With r²SCAN+rVV10 shifted to the HSE06 gap, we obtain for C18H20CuN2O10S2 [P-1] a refractive index for 589 nm light polarised at an angle of 31° to the b-axis of 1.52, a RI at 589 nm (almost normal to the bc plane) of 1.83 and a refractive index (589 nm, 17° from c) of 1.89.
Calculations on ordered Cs0.5Li0.5AgCl2 [I-42m, no. 121] with r²SCAN+rVV10 shifted to the HSE06 gap yield a refractive index at 589 nm (E ⊥ c) of 1.86 and a n (E ∥ c, λ = 589 nm) of 1.74.
With r²SCAN shifted to the HSE06 gap, we obtain for BaEu6H2Si3B6O26 [P6mm, no. 183] a refractive index at 589 nm (E ⊥ c) of 1.91 and a n (E ∥ c, λ = 589 nm) of 1.79.
Calculations on Ca2BiSbO6 [R-3, no. 148] with r²SCAN shifted to the HSE06 gap yield a refractive index at 589 nm (E ⊥ c) of 2.18 and a n (E ∥ c, λ = 589 nm) of 2.09.